Calculated properties

Task: estimate the r2SCAN+rVV10 result for the Bi₃Te₄ (0001) surface [R3̄m, no. 166].
Answer: surface energy 0.17 J/m2

Q: What does r2SCAN+rVV10 give for the (100) surface of Sr2SnSe4 [Ama2]?
A: The surface energy is 0.52 J/m2.

Task: estimate the r2SCAN result for the Ru₄ZnSi₃ (100) surface [P4/mmm, no. 123].
Answer: surface energy 1.99 J/m2

Task: estimate the r2SCAN+rVV10 result for the (130) surface of CaPb2S3 [Immm].
Answer: surface energy 0.46 J/m2

Q: What does r2SCAN+rVV10 give for the (2-1-11) surface of Al(NH3)PO4 [P3]?
A: The surface energy is 1.07 J/m2.

Task: estimate the r2SCAN result for the Ca₉Y₂O₁₂ (101̄) surface [C2/m, no. 12].
Answer: surface energy 0.83 J/m2

Task: estimate the r2SCAN result for the SrZn₅ (202̄1) surface [P6/mmm, no. 191].
Answer: surface energy 0.93 J/m2

Q: What does r2SCAN give for the La₇YZr₆N₁₄ (31̄2̄4) surface [R3̄, no. 148]?
A: The surface energy is 0.99 J/m2.